Calculated properties

DFT (r2SCAN) gives the point defect V_Al⁰ (site 3 of 3) in Al₃GaSb₄ in Cc, #9 (32-atom cell) an average outward displacement of the defect's nearest neighbors of -0.202 Å and a maximum host-atom displacement Δr_max of 0.239 Å.

DFT (PBEsol) gives the (010) facet of InSb₂Se in P-1, #2 (13.9 Å film) a surface energy γ of 0.06 J m-2.

mBEEF gives Mo substituting for Ta in Ti5Ta in P-62m (1 in 6) (remark: doubtful: it includes the strain energy of another functional's geometry) an energy of substitution of 0.21 eV.

hybrid DFT (HSE06) gives the (100) surface of CdVO3 in Pnma (14.3 Å film) an ionization potential (IP) of 5.13 eV.

hybrid DFT (HSE06) gives the (100) facet of Cu₂SSe₂Si in Cmc2₁, #36 (11.4 Å film) an ionization potential (IP) of 5.72 eV.

PET-OMAD-S+D3(BJ) (machine-learned potential) gives BiBrCsI₅Sn in Cc, #9 a volume per atom of 38.2 Å³/atom.

SevenNet-l3i5 (machine-learned potential) gives the point defect Hg_In in Cs₂I₄InRb in P2/m, #10 (1 in 4) an energy of substitution of 0.82 eV.

vdW-DF2 gives Ba₂H₆Os in Fm-3m, #225 a volume per atom of 15.5 Å³/atom.

DFT (PBEsol) gives the (110) facet of CoFeMnPd in P4mm, #99 (3.8 Å film) a net magnetization of 2.23 μB per atom.

PET-MAD-S 1.6 (machine-learned potential) gives the (11-20) surface of Ta2Nb2CN in P3m1 (4.7 Å film) a surface energy γ of 3.17 J m-2.

MACE-MPA-0 (machine-learned potential) predicts that the point defect Nd_La in rhombohedral perovskite lanthanum gallium oxide (1 in 6) has an energy of substitution of 0.30 eV.

SevenNet-l3i5 (machine-learned potential) predicts that NiAu2CuSn2 in Immm has a compression modulus of 94 GPa.

DFT (LDA) predicts that the (110) facet of Au₃Cu in Pmmm, #47 (8.1 Å film) (remark: doubtful: it includes the strain energy of another functional's geometry) has a surface energy γ of 1.51 J m-2.

hybrid DFT (HSE06) gives the (110) facet of half-Heusler LuPtSb in F-43m, #216 (11.4 Å film) an ionization potential (IP) of 3.82 eV.

DFT (r2SCAN) predicts that the point defect V_Se⁰ (site 1 of 2) in Cu₂FeSe₄Si in Fmm2, #42 (32-atom cell) has a total magnetic moment per cell of 0.000 Bohr magnetons and a highest spin moment of any atom of 3.403 Bohr magnetons.

hybrid DFT (HSE06) gives BaO₃Sn₂ in Cmcm, #63 a conduction-band effective mass of 0.25 mₑ.

DFT (LDA) predicts that the (001) facet of ZrS₂ (zirconium disulphide) in Fd-3m, #227 (10.3 Å film) (remark: doubtful: it includes the strain energy of another functional's geometry) has a surface energy γ of 0.66 J m-2.

hybrid DFT (HSE06) predicts that the (11-20) facet of AsLaSbY in R3m, #160 (8.6 Å film) has a CBM depth below vacuum of 3.61 eV.

rMS-RPBEl gives the (100) facet of BaF₄H₂O₂Te in Pmn2₁, #31 (12.3 Å film) a CBM depth below vacuum of 1.58 eV.

DFT (r2SCAN) predicts that N substituting for O in Fr3OI in P63/mmc (1 in 6) has a total magnetic moment per cell of 0.999 Bohr magnetons and a highest spin moment of any atom of 0.613 Bohr magnetons.

DFT (LDA) gives MnNi₃SeTe₃ in R3m, #160 (remark: doubtful: it includes the strain energy of another functional's geometry) an E_form of -0.09 eV atom⁻¹.

DFT (PBEsol) gives In2AlGa5Sb2As6 in Fmm2 a volume per atom of 25.6 Å³/atom.

SCAN+rVV10 predicts that ZrMo₂O₈ (zirconium(IV) molybdate) in P-3m1, #164 (remark: doubtful: it relaxed to a cell whose proportions differ from the given one's by over 8%) has an E_form of -2.60 eV atom⁻¹.

r2SCAN+D3(BJ) gives S substituting for O in YbBi2O4I in P4/mmm (1 in 16) an energy of substitution of 3.38 eV.